Calculated properties

C$_{11}$H$_{12}$Br$_2$N$_2$Pd (space group P-1)
functional: r2SCAN+rVV10
H–C nearest-neighbor distance: 1.08 Å
N–C nearest-neighbor distance: 1.33 Å
distance between nearest carbon atoms: 1.37 Å
Pd–C nearest-neighbor distance: 1.94 Å
Pd–Br nearest-neighbor distance: 2.46 Å

VCrGa (space group C2/m)
functional: DFT-r2SCAN
distance between nearest chromium atoms: 2.49 Å
V–Cr nearest-neighbor distance: 2.52 Å
distance between nearest gallium atoms: 2.59 Å

Cs3RbK2As2 (space group P3m1)
functional: r2SCAN+rVV10
K–As nearest-neighbor distance: 3.39 Å
Rb–As nearest-neighbor distance: 3.70 Å
Cs–As nearest-neighbor distance: 3.71 Å
Cs–Rb nearest-neighbor distance: 3.74 Å
distance between nearest cesium atoms: 3.75 Å

CaNiAs (space group P6$_3$/mmc)
functional: DFT-r2SCAN
Ni–As nearest-neighbor distance: 2.30 Å
Ca–Ni nearest-neighbor distance: 3.12 Å

La$_4$CoBiSb (space group Cmcm)
functional: r2SCAN+rVV10
La–Co nearest-neighbor distance: 2.48 Å
La–Sb nearest-neighbor distance: 3.31 Å
La–Bi nearest-neighbor distance: 3.33 Å

orthorhombic Ba$_2$SiP$_4$
functional: r2SCAN+rVV10
distance between nearest phosphorus atoms: 2.19 Å
Si–P nearest-neighbor distance: 2.24 Å
Ba–P nearest-neighbor distance: 3.12 Å

CuC$_{10}$N$_2$H$_8$I$_2$Cl$_2$ (space group P-1)
functional: r2SCAN+rVV10
H–C nearest-neighbor distance: 1.08 Å
N–C nearest-neighbor distance: 1.34 Å
distance between nearest carbon atoms: 1.38 Å
N–Cu nearest-neighbor distance: 1.99 Å
C–I nearest-neighbor distance: 2.09 Å
Cu–Cl nearest-neighbor distance: 2.30 Å

CrFe4 (space group Fmmm)
functional: DFT-r2SCAN
distance between nearest chromium atoms: 2.46 Å
distance between nearest iron atoms: 2.46 Å

C22H20N6NiS4 (space group P-1)
functional: r2SCAN+rVV10
C–H nearest-neighbor distance: 1.08 Å
C–N nearest-neighbor distance: 1.16 Å
distance between nearest carbon atoms: 1.37 Å
C–S nearest-neighbor distance: 1.73 Å
Ni–S nearest-neighbor distance: 2.15 Å

VOBr2 (space group Immm)
functional: r2SCAN+U+rVV10
V–O nearest-neighbor distance: 1.79 Å
V–Br nearest-neighbor distance: 2.55 Å

CaNiSi$_3$ (space group I4mm)
functional: DFT-r2SCAN
Ni–Si nearest-neighbor distance: 2.27 Å
Ca–Si nearest-neighbor distance: 3.00 Å

Ti2NbNi2Zn2 (space group R-3m)
functional: DFT-r2SCAN
Ni–Zn nearest-neighbor distance: 2.41 Å
Ti–Ni nearest-neighbor distance: 2.44 Å
Nb–Zn nearest-neighbor distance: 2.74 Å

Ba3Nb2S7 (space group I4/mmm)
functional: r2SCAN+rVV10
Nb–S nearest-neighbor distance: 2.41 Å
Ba–S nearest-neighbor distance: 3.08 Å

Sr$_2$Ni$_3$Al$_9$ (space group C2/c)
functional: DFT-r2SCAN
Ni–Al nearest-neighbor distance: 2.55 Å
Sr–Al nearest-neighbor distance: 3.03 Å

PaPuZr$_2$N$_4$ (space group P2/m)
functional: DFT-r2SCAN
Zr–N nearest-neighbor distance: 2.26 Å
Pa–N nearest-neighbor distance: 2.44 Å
Pu–N nearest-neighbor distance: 2.49 Å

PuVF$_6$ (space group C2/m)
functional: r2SCAN+U
V–F nearest-neighbor distance: 1.94 Å
Pu–F nearest-neighbor distance: 2.28 Å